According to r2SCAN, an O atom (bonded to 3 Ga; 3.26 Å from the defect) at an O vacancy (charge +2; the missing O was bonded to 3 Ga; nearest metals Ga at 2.4 Å, Ga at 2.7 Å, Ga at 2.8 Å, Ga at 3.0 Å and Ga at 3.0 Å) in amorphous Ga2O3 (remark: such values missed their lab check; a learned potential made the glass) has a nuclear quadrupole coupling constant C_Q of ¹⁷O of 3.88 MHz and a η_Q of 0.18.
According to rev-vdW-DF2, the band of the Hf-O stretch of O bonded to Hf and Ti (mixed with the Hf-O stretch of OH bonded to Hf; one mode per cell) at the reacting site after the step Hf-O-H* + Ti(OMe)4 → Hf-O-Ti(OMe)3* + MeOH (earlier: HfCl4 binds at O-H and loses Cl as HCl, then H2O replaces the grafted group's Cl with OH, releasing HCl (three times)) on (101)-oriented alpha-cristobalite SiO2 with 4.9 Q3 Si-OH surface sites per nm² (1.6 nm² cell) (remark: the product may have lower forms) has a ⟨d⟩ of the stretching bonds of 2.087 Å.
According to r2SCAN+rVV10, the band of the bend of CH bonded to two C and Ru (mixed with the C-C stretch of CH bonded to two C and Ru; the 3rd highest in wavenumber of 5 such; 3 modes per cell) at the reacting site after the step O-H* + Ru(EtCp)2 → O-Ru(EtCp)* + EtCpH on hydroxylated α-Al2O3(0001) with a bridging OH density of 15.3 nm⁻² (1.4 nm² cell) (remark: the product may have lower forms) has a weight of the assigned motion in the band of 60 %.
According to HSE06 on r2SCAN geometries, an O atom (neighbours In at 2.14 Å (which has 5 O), In at 2.15 Å (5 O), In at 2.26 Å (6 O), In at 2.40 Å (5 O); 2.37 Å from the defect) at an O vacancy (charge +2; the missing O was bonded to 4 In; nearest metals In at 2.1 Å, In at 2.2 Å, In at 2.5 Å, In at 2.6 Å and Zn at 3.4 Å) in amorphous indium gallium zinc oxide with an atomic ratio of In:Ga:Zn = 10:1:1 (remark: such values missed their lab check; a learned potential made the glass) has a nuclear quadrupole coupling constant C_Q of ¹⁷O of 4.45 MHz and a η_Q of 0.19.
According to PBEsol + Landauer transport, H at the Σ3 (111)[1-10] symmetric tilt grain boundary (coherent twin) in fcc Ir (interstitial, 1.3 solute atoms per nm²) (remark: the same calculation in r2SCAN missed its lab check on pure metals' clean boundaries; the solute hardly binds there; the solute's site lies off the boundary plane; may not be converged) has a segregation-induced change in GB specific resistance of 0.0032 fΩ m², an area-specific resistance of 0.0997 fΩ m², a 1 − T̄ (T̄ = mean electron transmission probability) of 16.0 % and a G/A (Landauer) of 1.608 ×10¹⁵ S/m².
According to r2SCAN-D4//ωB97X-D3(BJ), the precursor complex for gas-phase formation of W(OH)F5 by addition of WOF4 and HF (singlet) (remark: not checked against measurements) has an enthalpy relative to the separated reactants at 298 K of -40.4 kJ/mol.
According to LC-ωPBE-D3(BJ)/SMD//B3LYP-D4, H3PO4-mediated Ga–P bond scission in the GaP model cluster Ga(OH)2(H2O)-PH2 in water (2 further explicit waters, etchant at 1 mol/L, a path on which the metal first binds the new group) (remark: this method missed its lab check; in ωB97M-V/SMD it lies below a neighboring minimum, so is no barrier from that side; includes the metal's uptake of water; the metal may hold too few waters) has a Gibbs free energy of TS3 (Ga-P bond cleavage) relative to the separated reactants at 25 °C of -27.6 kJ/mol.
According to rev-vdW-DF2//r2SCAN+rVV10, the reaction 1/2 Br2(g) → Br(surface) on Br/4H-SiC(11-20) at 7.5 Br per nm², starting from the bare surface (1.07 nm² cell) (remark: r2SCAN+rVV10 missed its lab check on metals) has a mean differential reaction energy over the range from zero to this coverage of -1.59 eV and an interval-averaged reaction energy (coverage from 3.7/nm² to the current coverage) of -1.44 eV.
At the rev-vdW-DF2 with spin-orbit coupling level, a parallel bilayer of GaSe-type InTe in AbbA BccB stacking (sites lettered from the bottom, anions in capitals) (remark: not checked against measurements) shows a site-averaged interlayer electrostatic potential difference φ_upper − φ_lower of -45.2 mV.
According to r2SCAN, the complex formed by an yttrium atom occupying a zirconium lattice site and a tantalum atom occupying a zirconium lattice site in monoclinic zirconia (P21/c) (charge 0, atom: Y with 7 O at 2.16 to 2.33 Å, part of the defect) has a ground-state Bader charge of Y of 2.23 e.
According to CCSD(T)//ωB97X-D3(BJ), the gas-phase dissociative electron attachment e⁻ + TeH(NHtBu) → TeH⁻ + NHtBu (remark: not checked against measurements) has a thermodynamic energy threshold E_thr at 0 K of -0.03 eV.
At the RPBE//r2SCAN+rVV10 level, the etch step (*Ge)GeI3 + H(g) → *Ge• + GeHI3(g) (H• breaking the last Ge-Ge back bond) on Ge(111) with a single hydrogen atom chemisorbed on each first-layer germanium atom (1.25 nm² cell) (remark: not checked against measurements; other bonds change too) shows a reaction energy from separated reactants to separated products of -1.54 eV, a ΔE_rxn from isolated reactants to adsorbed products (before desorption) of -1.24 eV and an E_des of the gaseous product of -0.30 eV.
According to r2SCAN, interstitial H in amorphous In-Si-O with an In/Si atomic ratio of 14/1 (mean over sites) (remark: a learned potential made the glass; not checked against measurements; leaves out levels buried in the valence band, so may be too shallow; some of its traps are shallow in r2SCAN, and may ionise in a larger cell) has a filled defect level E_d − E_CBM (Kohn-Sham), charge -1, as a hydroxyl beside two trapped electrons of -0.10 eV.
According to rev-vdW-DF2//r2SCAN+rVV10, a neutral P atom on As's site in clean (110) surface of AlAs (1.36 nm² cell) (remark: r2SCAN+rVV10 missed its lab check) has an E_seg(6→surface), negative = favourable of 0.22 eV, an energy change on moving the atom from the sixth layer to the second layer of 0.00 eV, a 6th-to-3rd-layer segregation energy, negative when segregation is favoured of 0.03 eV and a segregation energy from layer 6 to layer 4, negative if favorable of 0.00 eV.
According to HSE06 + transition-state theory with r2SCAN prefactors, interstitial hydrogen in amorphous indium gallium zinc oxide (In:Ga:Zn = 5:1:3) (168-atom sample no. 4) (remark: a learned potential made the glass; the activation energy is too high, to judge by measurements) has a log10 of the defect diffusion coefficient in cm²/s for charge state +1 at 100 °C of -17.0, a log10 of the defect diffusion coefficient in cm²/s for charge state +1 at 200 °C of -14.1, a log10 of the defect diffusion coefficient in cm²/s for charge state +1 at 300 °C of -12.2 and a log10 of the defect diffusion coefficient in cm²/s for charge state +1 at 400 °C of -10.9.
According to r2SCAN-D4/SMD//B3LYP-D4, the cleavage by OH⁻ with N(CH3)4⁺ of the Si–O bond of Si(NH2)(OH)2–OSiH3, a silicon oxynitride cluster, in aqueous medium (3 further explicit waters, etchant at 1 mol/L, its parts already together, associative path) (remark: this method missed its lab check; the change with temperature is unreliable) has a log10 k (Eyring, per bond, k in s⁻¹, 80 °C, 1 M preassociated etchant) of 4.8.
At the r2SCAN level, Ni on an interfacial Ti site (coherent interface, C54 TiSi2(001) / O-terminated α-quartz SiO2(0001)) (one solute atom per 0.59 nm², matched at 1:1 surface cells, rotated by 0.1°, SiO2 strained by -2.9% and -3.4%, with a the shortest axis and c the longest) (remark: not checked against measurements; an idealized interface, with no sites tried inside the SiO2; the host has moments that may be an artifact; the conductor would break within itself first; the fracture surfaces are metastable; the bare oxygen-rich face may have a lower form) shows an E_seg^FS, substitutional solute from bulk TiSi2 to the TiSi2 fracture surface (negative = bound) of -2.79 eV.
At the harmonic transition-state theory on optB88-vdW//rev-vdW-DF2 level, the surface reaction (CH3)3CNH2_ads → CH3C(CH2)(CH3)NH2_ads + H_ads on single-crystal Co(0001) (remark: the same calculation in rev-vdW-DF2 missed its lab check on barriers) shows a log10(k_1/s⁻¹), forward step, T = 200 °C of 3.8, a log10(k_1/s⁻¹), forward step, T = 300 °C of 5.3, a log10(k_1/s⁻¹), forward step, T = 400 °C of 6.4, a base-10 logarithm of the per-site reverse rate constant in s⁻¹ at 300 °C and unit coverages of 7.1 and a log10 of the reactive sticking coefficient at 300 °C of -1.8.
At the LAK on r2SCAN geometries level, a Zn atom (bonded to 4 O; 2.93 Å from the defect) at interstitial H (charge -1; as a hydroxyl; nearest metals Zn at 2.5 Å, Ga at 2.6 Å, Ga at 2.6 Å, Zn at 2.7 Å and Zn at 2.9 Å) in amorphous gallium-zinc oxide (1:1 Ga:Zn) (remark: such values missed their lab check; a learned potential made the glass; metals trap two of the electrons) shows a nuclear quadrupole coupling constant C_Q of ⁶⁷Zn of -20.3 MHz.
According to r2SCAN with HSE06 band edges, Rh on Zn's site in MgZn3Se4 (P-43m) (an ordered alloy) (remark: less sure for a partly filled d or f shell; a charge may not be stable; the host's gap may be too narrow) has an E(+2/+1) - E_VBM of 0.18 eV and an E_CBM - E(+2/+1) of 2.46 eV.
According to r2SCAN, the iodine interstitial in dititanium nitride (P42/mnm) (most stable site, I next to 8 Ti and 3 N, host Ti/N displaced off the lattice sites, I taken from HI with release of H2) (remark: not checked against measurements; the lowest interstitial has a host atom off its site, which may take a high barrier to reach; in the undisturbed crystal it would dissolve less, bind to vacancies more strongly and perhaps move faster; the small cell strains the interstitial, raising its energy) has a solution energy E_sol excluding zero-point energy of 6.92 eV and a dissolution energy including zero-point vibrational energy of 6.95 eV.
At the r2SCAN level, t-Hf0.5Zr0.5O2:Sr (P42/nmc) with 3.12% Sr on the cation sublattice and 1.56% charge-compensating V_O on the O sublattice (clamped to the polar phase's (111) plane at -1% biaxial strain, in its own lowest orientation, one quasi-random Zr16Hf15SrO63 cell) (remark: the same calculation in r2SCAN+rVV10 missed its lab check; the tetragonal cell is distorted, and is tetragonal only on average) shows a ΔE relative to the polar Pca2_1 film of 30.7 meV per formula unit.
According to optB88-vdW//rev-vdW-DF2, the reaction Ru(CH3)Cp(CO)2(g) + 8 CH3CH(CH3)OH(g) → Ru(s) + 8 CH3C(CH3)O(g) + 2 CO(g) + 6 CH4(g) (remark: this method missed its lab check, putting depositions too far uphill) has an electronic contribution to the reaction energy of 0.49 eV, a reaction Gibbs energy at 200 °C with all gaseous species at partial pressures of 1 bar of -5.83 eV, a reaction Gibbs energy at 300 °C with all gaseous species at partial pressures of 1 bar of -6.96 eV and a reaction Gibbs energy at 400 °C with all gaseous species at partial pressures of 1 bar of -8.08 eV.
At the r2SCAN+rVV10//rev-vdW-DF2 level, CHCHCHCHCH/CoSi2(110) with mixed Co/Si termination (remark: the same calculation in rev-vdW-DF2 missed its lab check) shows an E_f (vs. CH4(g), H2(g)) of 5.37 eV.
At the binary-encounter-Bethe (BEB) theory on Hartree-Fock orbitals with an ωB97M-V threshold level, gaseous PtCpMe3 (name: (cyclopentadienyl)trimethylplatinum) (remark: not checked against measurements) shows a total electron-impact ionization cross section Q_ion(10 eV) of 0.862 Å², a total electron-impact ionization cross section Q_ion(12 eV) of 1.82 Å², a total electron-impact ionization cross section Q_ion(15 eV) of 4.16 Å², a total electron-impact ionization cross section Q_ion(20 eV) of 9.61 Å², a total electron-impact ionization cross section Q_ion(30 eV) of 17.7 Å² and a total electron-impact ionization cross section Q_ion(50 eV) of 24.3 Å².
At the LAK with a full core hole on r2SCAN geometries level, an O atom (neighbours Ga at 1.90 Å (which has 4 O), In at 2.09 Å (5 O), In at 2.22 Å (6 O), In at 2.43 Å (6 O); 2.0 Å from the defect) at an O vacancy (charge +2; the missing O was bonded to 2 In and 1 Ga; nearest metals Ga at 1.7 Å, In at 2.1 Å, In at 2.3 Å, In at 3.2 Å and Ga at 3.3 Å) in amorphous indium gallium zinc oxide with an atomic ratio of In:Ga:Zn = 3:1:1 (remark: such values missed their lab check; a learned potential made the glass) shows an E_onset(with defect) − E_onset(without defect) for the same atom's O K-edge absorption of 0.70 eV and a centre-of-gravity shift of the O K-edge absorption spectrum with respect to the same atom in the defect-free cell of 0.02 eV.
At the optB86b-vdW level, the SnSSe-on-GaSe heterobilayer in the AbbA BcA stacking, SnSSe planes Se-Sn-S bottom to top (sites lettered from the bottom, anions in capitals, strained to a common lattice) (remark: not checked against measurements; sensitive to the choice of valence shells) shows a d_int (distance between the layers' facing atomic planes) of 3.159 Å.
According to HSE06 on r2SCAN geometries, a Ga atom (bonded to 5 O; 3.54 Å from the defect) at an O vacancy holding one H (charge -1; as H on metal; the missing O was bonded to 3 Ga; nearest metals Ga at 1.4 Å, Ga at 1.9 Å, Ga at 2.0 Å, Ga at 3.2 Å and Ga at 3.5 Å) in amorphous indium-gallium oxide (1:5 In:Ga) (remark: such values missed their lab check; a learned potential made the glass; metals trap two of the electrons, and in HSE06 such forms are almost never as stable as charge +1) has a gallium-71 quadrupolar coupling C_Q of 23.6 MHz.
According to r2SCAN, a Ga atom (with a share of the trapped electrons; neighbours O at 1.84, 1.97 and 2.02 Å; nearest metal Zn at 2.58 Å; 1.48 Å from the defect) at an O vacancy with one H 2.3 Å away (charge -1; as H on metal; the missing O was bonded to 1 In and 2 Ga; the metals nearest to the vacant site are Ga at 1.5 Å, Zn at 1.6 Å, Zn at 2.3 Å, Ga at 2.5 Å and Ga at 3.0 Å) in amorphous InGaZnO4 (a-InGaZnO4) (remark: such values missed their lab check; a learned potential made the glass; metals trap two of the electrons, and in HSE06 such forms are almost never as stable as charge +1) has a gallium-71 quadrupolar coupling C_Q of -29.6 MHz and a η_Q of 0.56.
According to harmonic transition-state theory on rev-vdW-DF2, the reaction CHCHCHC* → CCHCHC* + H* on Al-terminated Ni2Al3(10-11) (remark: this method missed its lab check on barriers) has a log10(k_1/s⁻¹), forward step, T = 200 °C of -2.7, a log10(k_1/s⁻¹), forward step, T = 300 °C of 0.1, a log10(k_1/s⁻¹), forward step, T = 400 °C of 2.1 and a base-10 logarithm of the per-site reverse rate constant in s⁻¹ at 300 °C and unit coverages of 2.1.
At the r2SCAN-D4//ωB97X-D3(BJ) level, the reactant complex of the gas-phase oxidative addition Rh(EtCp) + CH3CH2I → Rh(C2H5)(EtCp)I (triplet) (remark: not checked against measurements) shows an enthalpy relative to the separated reactants at 298 K of -119.4 kJ/mol.
According to RPBE, an isolated W adatom at the A step of stepped Os(0001) (square microfacet) (remark: the same calculation in r2SCAN+rVV10 missed its lab check on barriers) has a terrace hopping barrier, upper terrace of 0.718 eV, a step-edge diffusion barrier (hopping along the step's foot) of 1.465 eV, a step-down diffusion barrier via the hopping mechanism, relative to the upper-edge site of 1.223 eV, an Ehrlich–Schwoebel barrier for hopping (step-descent saddle energy minus terrace saddle energy) of 0.477 eV, an energy barrier for an adatom at the upper step edge to descend by exchange with a step-edge atom of 0.985 eV and a saddle-point energy for step descent by exchange relative to the terrace-diffusion saddle point of 0.239 eV.